LDA predicts that TaTiN (P31m, trigonal) (remark: doubtful: it includes the strain energy of another functional's geometry) has an enthalpy of formation of -1.58 eV per atom.

AM05 predicts that MgMnTe2 (Cm, monoclinic) (remark: doubtful: it includes the strain energy of another functional's geometry) has an enthalpy of formation of -0.31 eV per atom.